r2SCAN-D4/SMD//B3LYP-D4 predicts that the aqueous-phase reaction of H2O with GeH₂(GeH₃)-GeH₃ (Ge cluster model) that breaks the Ge-Ge bond (direct pathway with no adduct intermediate, in pure water, 6 extra water molecules treated explicitly) (remark: this method missed its lab check; no saddle was found, so a constrained structure stands in for it) has a Gibbs energy of the first transition state relative to the separated reactants (Ge-O forms and Ge-Ge breaks, 25 °C) of 158.3 kJ/mol.

rev-vdW-DF2 predicts that Ru(Me-amd)2(CO)2 adsorbed on Ru(0001) precovered with 4.4 C2H5 per nm² (1.59 nm² cell, Me-amd: N,N'-dimethylacetamidinate) (remark: the layer rearranges into a higher form than its reference, and a lower one may exist; the search may have missed a lower arrangement of the layer) has a net Bader charge on the adsorbate of -1.11 e, a work function change on adsorption of -0.54 eV and a highest harmonic wavenumber of the adsorbate of 3062 cm-1.

r2SCAN+rVV10//rev-vdW-DF2 gives SiH(CH₃)₃(a) → Si(CH₃)₃(a) + H(a) on the Mo(110) surface with a preadsorbed fluorine density of 10.7 atoms/nm² (in-plane cell area 1.12 nm²) (remark: the same calculation in rev-vdW-DF2 missed its lab check on clean surfaces' barriers; the layer has a lower arrangement that the search missed; the layer rearranges into a higher form than its reference, and a lower one may exist; the clean surface's value is doubtful; it binds differently on the clean surface) an energy of the transition state less that on the clean surface, both relative to the gas of -0.52 eV.

ωB97M-V//ωB97X-D3(BJ) gives gas-phase ligand exchange between WH(O)F₃ and BH₃ to form WH₂(O)F₂ and BH₂F a Eckart tunneling factor at the highest transition state (100 °C) of 1, a Eckart tunneling factor at the highest transition state (200 °C) of 1, a Eckart tunneling factor at the highest transition state (300 °C) of 1 and a Eckart tunneling factor at the highest transition state (400 °C) of 1.

rev-vdW-DF2 gives the band of the antisymmetric Si-C stretch of CH3 bonded to Si (mixed with the rock of CH3 bonded to Si; 2 modes per cell) at the reacting site after the step Ge-H* + SiMe3(NMe2) → Ge-SiMe3* + HNMe2 on Ge(111), with one H on each top Ge atom (1.2 nm² cell) (remark: the product may have lower forms) a mean length of the stretching bonds of 1.881 Å.

r²SCAN predicts that S replacing O adjacent to Fe replacing Ga in beta-Ga₂O₃ (lowest formation energy configuration for each q) (remark: the supercell may bias an open shell's anisotropy; not checked against measurements) has a slope of the formation energy with tensile biaxial strain in the (001) plane (charge -1, Fermi level at the valence band top) of -180 meV/% and a slope of the formation energy with tensile strain under uniaxial stress along [100] (charge -1, Fermi level at the valence band top) of -16 meV/%.

optB88-vdW//rev-vdW-DF2 gives the reaction Cu(cod)* → Cu(cyclo[CH2CH2CHCHCH2CHCHCH])* + H* on Al/Cu-terminated θ-CuAl2(101) (cod: 1,5-cyclooctadiene) (remark: this method puts whole depositions too far uphill) a reaction energy (each species adsorbed separately) of 0.07 eV.

HSE06 on r2SCAN geometries gives substitutionally Hf-doped Zn₂SnO₄ (P₄₁₂₂) (12.5% of Zn sites, 3.1×10²¹ cm⁻³) (r2SCAN cell dimensions of the dopant-free crystal, periodic neutral dopants on 6-coordinate sites with O ligands, local point group 1, spin-orbit effects excluded) (remark: not checked against measurements; another form is close in energy, and other methods may prefer it) a shift of the valence band edge on doping (aligned at the host's cores) of -0.080 eV, a spectral weight kept by the valence band edge of 64 % and a share of the valence band edge on Hf of 0.7 %.

rev-vdW-DF2 gives the band of the antisymmetric C-H stretch of CH3 bonded to N (2 modes per cell) at the reacting site after the step SiMe3(NMe2) → SiMe3* + NMe2* on pristine Cu(111) slab (in-plane cell area of 0.9 nm²) (remark: such values missed their lab check in r2SCAN+rVV10; the product may have lower forms) a harmonic wavenumber (intensity-weighted mean) of 2926 cm-1.

HISS gives an O vacancy with added H near the interface of orthorhombic Hf0.5Zr0.5O2(100) on amorphous SiO2 (3.0 Å into the orthorhombic Hf0.5Zr0.5O2 from interface 1) (remark: one site in one model; not checked against measurements) a binding energy (positive if bound) relative to a free H atom (charge +1 before and after) of 3.71 eV and a binding energy (positive if bound) relative to a free H atom (charge 0 before and after) of 2.95 eV.

ωB97M-V//ωB97X-D3(BJ) predicts that gaseous Co(acac)(C4H6)⁺ (cation of: (acetylacetonato)(butadiene)cobalt) (remark: a ground state's spin is unsure) has a ground-state spin multiplicity of 4.

r²SCAN gives Re diffusion via vacancies in Ni₂Si (Pnma) (replacing nickel, paired with a nickel vacancy, b the shortest and c the longest axis) (remark: not checked against measurements) a solute-vacancy binding energy (positive if they attract) of 0.13 eV.

r2SCAN+rVV10 gives the TiN/o-ZrO₂/TiN stack in short circuit ((001)-oriented Pca2_1 film, Ti-terminated (111) electrodes) (8 cation planes thick, rock-salt TiN strained to fit the film, abrupt single-domain model, polarization counted from cubic fluorite, with 1/2 H added for each outermost cation at its top interface, polarized away from the top interface, at the interface that the polarization points away from) (remark: not checked against measurements) an areal density of contacts from the film's Zr to the electrode's Ti of 22.5 per nm², a shortest length of contacts from the film's Zr to the electrode's Ti of 2.81 Å and a mean length of contacts from the film's Zr to the electrode's Ti of 3.39 Å.

GGA-PBEsol gives the B step (close-packed, with a triangular microfacet) on the (111) surface of Co (Fm-3m) (unreconstructed, one layer high, from the vicinal (221) surface with terraces 7.1 Å wide) a lowering of the step energy by relaxation (per period) of 34 meV, a number of missing neighbours per period (within 2.94 Å, beyond the terraces') of 2, a step period of 2.45 Å and a step height of 2.00 Å.

optB86b-vdW gives a bilayer of H-MoSTe (S-Mo-Te from the bottom) in AbA CaC stacking (sites lettered from the bottom, anions in capitals) (remark: not checked against measurements; rough, as the gap is nearly or fully closed) an electrostatic potential step (vacuum above minus below) of 2575.6 mV, an interlayer shear mode of rigid layers of 15.0 cm-1 and an interlayer breathing mode of rigid layers of 29.5 cm-1.

r2SCAN+rVV10 gives SiH(NMe2)3 adsorbed on Si(100)-(2×1), with one F on each dimer atom (coverage 0.85 per nm², intact) a deformation energy of the surface of 0.06 eV, a deformation energy of the adsorbate of 0.06 eV, an interaction energy of the deformed adsorbate and surface of -0.70 eV and a nonlocal dispersion term of the adsorption energy of -0.45 eV.

r²SCAN predicts that an In atom (bonded to 5 O; 3.48 Å from the defect) at interstitial H (charge -1; as H on metal; nearest metals Ga at 1.6 Å, In at 2.1 Å, Ga at 3.0 Å, Ga at 3.1 Å and Ga at 3.4 Å) in amorphous indium gallium oxide with an atomic In:Ga ratio of 2:1 (remark: such values missed their lab check, which had only other elements; a learned potential made the glass; usually not the lowest form at this charge; the sign means little, as η is near 1) has a quadrupole coupling C_Q of ¹¹⁵In of -199 MHz and a field-gradient asymmetry η of 0.99.

harmonic transition-state theory on optB88-vdW//rev-vdW-DF2 gives the elementary step Si₂Cl₆* → 2 SiCl₃* on a CoSi(100) slab exposing both Co and Si and precovered with 3.4 CO/nm² (in-plane cell area 1.17 nm²) (remark: the same calculation in rev-vdW-DF2 missed its lab check on clean surfaces' barriers; only an estimate, as no saddle converged; may be too fast, as any rise to the separated fragments isn't counted) a log10 of the forward rate constant in s⁻¹ (200 °C) of 3.0, a log10 of the forward rate constant in s⁻¹ (300 °C) of 4.7 and a log10 of the forward rate constant in s⁻¹ (400 °C) of 5.9.

ωB97X-D3(BJ) predicts that the gas-phase protolysis PtH(CH3)2Cp + H2 → PtH2(CH3)Cp + CH4 has an activation entropy at 298 K and 1 bar (from separated reactants, singlet path) of -119.3 J/(mol K) and a zero-point contribution to the activation enthalpy (from separated reactants, singlet path) of 9.2 kJ/mol.

r²SCAN predicts that Be-substituted InAlP₂ (P-4m2, 3.12% of In atoms replaced, dopant density 3.4×10²⁰ cm⁻³) (ordered-alloy model without spin-orbit coupling, periodic arrangement of neutral dopant atoms, undoped bulk r2SCAN cell dimensions) (remark: the same calculation in HSE06 missed its lab check) has an optical effective mass along c (undoped host with as many holes in rigid bands) of 0.715 m_e and an optical effective mass perpendicular to c (undoped host with as many holes in rigid bands) of 0.541 m_e.

DD-r2SCAN gives Mg on Si's site next to Mg on Si's site in 4H-SiC (P63mc) (on the hexagonal site of Si and the quasi-cubic site of Si, net spin 5 μB at charge +1 and 4 μB at charge 0, in a metastable form at charge 0) (remark: the spin is unsure; the carrier changes its orbital on the way; such barriers missed their lab check, and real ones can be far lower) a classical capture barrier from the configuration-coordinate curves (hole capture at charge 0) of 0.02 eV and a Marcus capture barrier (hole capture at charge 0) of 0.01 eV.

DD-RSH-CAM gives a Fe interstitial defect in ordered Mg₀.₁₂₅Zn₀.₈₇₅Se (F4̄3m) (alloy with an ordered atomic arrangement) (remark: a lower state may be missing; a further charge may be stable; this method missed its lab check) a highest stable charge of 2 e and a lowest stable charge of 0.00 e.

PBEsol on r2SCAN geometries predicts that a Cr interstitial defect in W₂C (P3̄1m) (remark: not checked against measurements) has a solution energy (against bulk Cr) of 4.06 eV.

ωB97X-D3(BJ) gives the reactant complex for gas-phase abstraction from RuH₂(PF₃)₄ by CH₃ to give RuH(PF₃)₄ and CH₄ (multiplicity: doublet) a Ru-H distance (bond that the reaction breaks) of 1.63 Å, a Ru-H Mayer bond order (bond that the reaction breaks) of 0.77, a C-H distance (bond that the reaction forms) of 2.64 Å and a C-H Mayer bond order (bond that the reaction forms) of 0.02.

r2SCAN molecular dynamics gives the recoil ejection of F from the surface of initially bare cubic TaN(100), then modified (N replaced by 3 F: 1.3 per nm²) (kick along the outward normal to the F atom, which has 1 F-Ta bond to the surface and is outermost, 0.77 nm² cell at 0 K) (remark: not checked against measurements) an outward kinetic energy left to the F once it has escaped (estimated after a recoil of 8.861 eV) of 2.73 eV.

r2SCAN+rVV10 gives the ligand transfer F* + Sn(acac)2 → acac* + SnF(acac), which hands acac to a top Y atom (originally bonded to 8 F) on (010) YF₃ (surface area of 1.66 nm² per cell) (remark: this method missed its lab check on barriers; a lower path may exist; a more strongly bound state lies off this path) an overall barrier (largest rise from any state to a later one, desorption included) of 1.39 eV.

LC-ωPBE-D3(BJ)/SMD//B3LYP-D4 gives the aqueous-phase oxidation of GeH₂(SiH₃)-SiH₃ (a model cluster for SiGe) with H₂O₂ at the Ge-Si bond (explicit solvation by 2 further H2O, 1 mol/L etchant, a pathway other than the lowest identified, oxidation proceeding in one step) (remark: this method missed its lab check; ωB97M-V's barriers for Ge and SiGe are far above those from measured etch rates) a Gibbs energy barrier at 25 °C (largest rise from the reactants or any minimum reached first) of 165.0 kJ/mol.

harmonic transition-state theory on r2SCAN+rVV10//rev-vdW-DF2 predicts that breakdown of Pt(C₂H₄)F₅ already adsorbed on platinum (111) into PtF₅* and C₂H₄* (remark: the same calculation in rev-vdW-DF2 missed its lab check on barriers; may include the slab's own magnetism) has a log10 of the forward rate constant in s⁻¹ (200 °C) of 1.9, a log10 of the forward rate constant in s⁻¹ (300 °C) of 4.3, a log10 of the forward rate constant in s⁻¹ (400 °C) of 5.9 and a log10 of the backward rate constant in s⁻¹ (300 °C, per site at unit coverages) of -1.3.

r2SCAN+rVV10 predicts that SiH2(NHtBu)2 adsorbed on bare GaN(10-10) (coverage 0.55 per nm², intact) (remark: partly dissociated, with a bond stretched by over 18%) has a deformation energy of the surface of 0.99 eV, a deformation energy of the adsorbate of 4.73 eV, an interaction energy of the deformed adsorbate and surface of -9.54 eV and a nonlocal dispersion term of the adsorption energy of -0.82 eV.

r²SCAN gives a substitutional Mo atom in Nb (Im3̄m) (remark: the same calculation in PBEsol missed its lab check) an isotropic principal value of the elastic dipole (positive if it expands the crystal) of -3.0 eV.

r2SCAN+rVV10 gives the reaction O-H* + PCl3 → O-PCl2* + HCl (first ligand exchange) on hydroxylated α-Al2O3(0001), with 15.3 bridging OH per nm² (1.37 nm² cell) a computed gap of the thin slab with its surface states (before the step) of 4.97 eV and a computed gap of the thin slab with its surface states (after the step, with any gaseous product gone) of 4.52 eV.

GGA-PBEsol predicts that a single Zr adatom at a B step (with a triangular microfacet) of Pd(111) (remark: the same calculation in r2SCAN+rVV10 missed its lab check on barriers; the adatom is metastable, as it's lower once it enters or rearranges the surface; the program warned about an electronic state) has a hopping barrier on the upper terrace of 0.118 eV, a hopping barrier along the step's foot of 0.389 eV, a barrier for descending the step by a hop, from its upper edge of 1.214 eV, a Ehrlich-Schwoebel barrier by a hop (descent saddle less terrace saddle) of 1.200 eV, a barrier for descending the step by exchange, from its upper edge of 0.002 eV and a Ehrlich-Schwoebel barrier by exchange (descent saddle less terrace saddle) of -0.012 eV.